crystal & symmetry & system & functional & result \\
\hline
CuAl2AsSe2 & I-4m2 & hole carriers & HSE06+SOC & thermoelectric power (TEP) at 600 K with doping of 1e+18 per cubic centimetre 642 μV K⁻¹; thermoelectric power (TEP) at 600 K with doping of 1e+19 per cubic centimetre 445 μV K⁻¹; thermoelectric power (TEP) at 600 K with doping of 1e+20 per cubic centimetre 260 μV K⁻¹; thermoelectric power (TEP) at 600 K with doping of 1e+21 per cubic centimetre 115 μV K⁻¹ \\
ordered Cd0.5Zn0.5Te0.5Se0.5 & Cc & electrons in the conduction band & HSE06+SOC & thermoelectric power (TEP) at 600 K with doping of 1e+18 per cubic centimetre -309 μV K⁻¹; thermoelectric power (TEP) at 600 K with doping of 1e+19 per cubic centimetre -135 μV K⁻¹ \\